Computed values

crystal	symmetry	system	theory	remark	formation enthalpy [eV]
Pd2YMg	P4/mmm	neutral Y vacancy defect (Vac_Y), 32-atom cell, from the pure elements	r²SCAN	-	2.3
Sc5BiSe4	Immm	neutral Se vacancy (site 2 of 2), 30-atom cell, from the pure elements	PBEsol	-	3.9
ScCu4Ga3O8	P2/m	neutral O vacancy (site 2 of 4), 32-atom cell, from the pure elements	AM05	doubtful: it includes the strain energy of another functional's geometry	4.7
TaIrCo4	F-43m	neutral Ir vacancy, 24-atom cell, from the pure elements	LDA	doubtful: it includes the strain energy of another functional's geometry	3.4
Zn6SeTe5	Pm	neutral Te vacancy defect (Vac_Te) (site 4 of 5), 24-atom cell, from the pure elements	r²SCAN+SOC	doubtful: it includes the strain energy of another functional's geometry	3.6
Pt5SnP	P4/mmm	neutral Pt vacancy (11-fold site), 28-atom cell, from the pure elements	PET-MAD-S 1.6 (machine-learned potential)	-	0.6
Ni8YCa3	Cm	neutral antisite Y on the Ca sublattice (Y_Ca) (next to 3 Ca, 12 Ni and 1 Y), 36-atom cell, from the pure elements	MACE-MPA-0 (machine-learned potential)	-	-0.7
ordered Ga0.875Al0.125As0.25Sb0.75	Cm	neutral O interstitial (O_i), 32-atom cell, from the pure elements	HSE06	doubtful: it includes the strain energy of another functional's geometry	-1.8
ordered YSc2.5In0.5N4	R3m	neutral Y vacancy defect (Vac_Y) (site 2 of 2), 48-atom cell, from the pure elements	PET-OMat-S (machine-learned potential)	-	7.8
Pd4Hf3Ge2Si2	C2/m	neutral O interstitial (O_i), 33-atom cell, from the pure elements	r²SCAN	doubtful	-2.2
In5S8	I-4m2	neutral S self-interstitial (S_i), 26-atom cell, S-rich	HSE06	doubtful: it includes the strain energy of another functional's geometry	-1.7
TiP2S6	R3	neutral Li interstitial (Li_i), 36-atom cell, from the pure elements	HSE06+D3(BJ)	doubtful: it includes the strain energy of another functional's geometry	-2.3
Hg2SSe	P3m1	neutral S-on-Se antisite, 36-atom cell, from the pure elements	optB88-vdW	doubtful: it includes the strain energy of another functional's geometry	-0.3
Sn3In3Se8	R-3m	neutral In vacancy defect (Vac_In) (6-fold site), 28-atom cell, from the pure elements	MACE-MPA-0 (machine-learned potential)	-	1.4
ordered In0.125Ga0.625Al0.25Sb	P1	neutral Ga self-interstitial (Ga_i), 32-atom cell, from the pure elements	r²SCAN	-	1.7
SnGe4O9	C2	neutral Cu interstitial (Cu_i), 28-atom cell, from the pure elements	LDA	doubtful: it includes the strain energy of another functional's geometry	1.8